DFT results

Task: estimate the RPBE result for the Σ5 (310)[001] symmetric tilt coincidence-site-lattice boundary in CsCl-type IrAl with Ta occupying the Al site (1 solute atom per 0.85 nm²) (remark: not checked against measurements).
Answer: Rice-Wang change in work of separation per solute atom, solute at its most stable site on either fracture surface (negative if embrittling) -0.03 eV

Task: estimate the LAK on r²SCAN geometries result for an O atom (bonded to 4 In; 3.52 Å from the defect) at interstitial H (charge -1; as a hydroxyl; nearest metals Zn at 2.2 Å, In at 2.5 Å, Zn at 2.5 Å, Zn at 2.6 Å and Zn at 2.7 Å) in amorphous indium zinc oxide with an atomic In:Zn ratio of 1:2 (remark: such values missed their lab check; a learned potential made the glass; it may ionize in a larger cell; metals trap two of the electrons, and in HSE06 such forms are almost never as stable as charge +1; includes a lasting rearrangement of the glass; the sign means little, as η is near 1).
Answer: ¹⁷O quadrupole coupling C_Q (eQV_zz/h) -1.58 MHz

Q: What does HSE06 (partly with r²SCAN force constants) + T-matrix and Boltzmann transport give for Ir_Ga in β-gallium oxide [C2/m] (neutral defects on octahedrally coordinated Ga sites at 1×10²⁰ cm⁻³, orientation-averaged) (remark: the same calculation in r2SCAN missed its lab check)?
A: The lattice thermal conductivity (T = 300 K, boundary mean free path Λ_b = 20 nm) is 5.34 W/m-K, the lattice thermal conductivity (T = 300 K, boundary mean free path Λ_b = 100 nm) is 8.37 W/m-K and the lattice thermal conductivity (T = 300 K, boundary mean free path Λ_b = 1000 nm) is 12.3 W/m-K.

Task: estimate the r²SCAN result for a V_O defect in the vicinity of the interface between a-Al2O3 and the (11-20) surface of ZnO (0.8 Å into the amorphous Al2O3 from interface 2, at a site bonded to 2 Al + 1 Zn, Fermi level at the VBM of ZnO, against O2 molecules) (remark: one site in one model; includes a wider rearrangement of the stack; not converged with the cell's size; a lower structure may be missing; not checked against measurements).
Answer: formation energy for a defect charge of +2 2.01 eV

Q: What does r²SCAN give for the interstitial-interstitial C–N complex in rhodium [Fm-3m] (108-site cell, d(C–N) = 4.05 Å, 1 host neighbor in common, CN(C–Rh) = 6, CN(N–Rh) = 6) (remark: not checked against measurements)?
A: The binding energy E_b (positive values indicate an attractive interaction) is -0.266 eV.

Q: What does r²SCAN give for an O atom (bonded to 3 In and 1 Ga; 3.72 Å from the defect) at interstitial H (charge +1; as a hydroxyl; nearest metals In at 2.3 Å, In at 2.6 Å, In at 2.7 Å, In at 2.7 Å and Ga at 3.0 Å) in amorphous indium gallium oxide with an atomic In:Ga ratio of 2:1 (remark: not checked against measurements; a learned potential made the glass; without the cell's charged background, about 0.2 eV higher per unit of positive charge; with the core hole its sign may differ)?
A: The O 1s binding energy shift in the initial-state approximation, relative to the O mean in the pristine film is 0.19 eV and the ΔE_B(O 1s, initial state) with respect to the same site in the defect-free cell is 0.22 eV.

Q: What does r²SCAN+rVV10 give for tetragonal (P42/nmc) HfO2:Nd with Nd at a cation-site fraction of 6.25% and compensating V_O at an O-site fraction of 1.56% (in-plane cell vectors of the polar phase's (111) plane scaled by -2% biaxial strain, own orientation of lowest energy, one special quasi-random Hf30Nd2O63 cell) (remark: the tetragonal cell is distorted, and is tetragonal only on average)?
A: The V per cation is 33.18 Å^3 and the mean in-plane stress (tensile positive) is -3.6 GPa.

Q: What does TASK give for interstitial C near the interface of SiO2 on 4H-SiC(11-20) (4.6 Å into the amorphous SiO2 from interface 2, bonded to 1 O + 1 Si at charge +2, bonded to 1 O + 2 Si at charge -2) (remark: one site in one model; includes a wider rearrangement of the stack; its rebonding leaves an atom further out short of a bond; not converged with the cell's size; the same calculation in HSE06 missed its lab check)?
A: The E(+2/0) − E_V in terms of the 4H-SiC valence band edge is 0.64 eV.